DFT results

crystal & symmetry & system & theory & result \\
\hline
NaTbO2 & I41/amd & - & DFT-r2SCAN & largest phonon frequency in the Brillouin zone 582 cm-1; highest LO phonon frequency at Γ 578 cm-1; first moment of the normalized phonon density of states 278 cm-1; θ_D (from mean phonon frequency) 534 K; maximum phonon gap 0 cm-1; zero-point energy 51.7 meV per atom \\
half-Heusler ErPdSb & - & conduction electrons & DFT-HSE06 & Seebeck coefficient S at T = 600 K and doping concentration 1e+18 cm⁻³ -38 uV/K; Seebeck coefficient S at T = 600 K and doping concentration 1e+19 cm⁻³ -419 uV/K; Seebeck coefficient S at T = 600 K and doping concentration 1e+20 cm⁻³ -260 uV/K; Seebeck coefficient S at T = 600 K and doping concentration 1e+21 cm⁻³ -88 uV/K \\
β-PbO & Pbcm & - & r²SCAN+rVV10 & c_V(298 K) 0.198 kJ/(kg K) \\
Cs2S2 & Immm & - & r²SCAN and r²SCAN+rVV10 & maximum polar-mode LO frequency ω_LO 170 cm-1 \\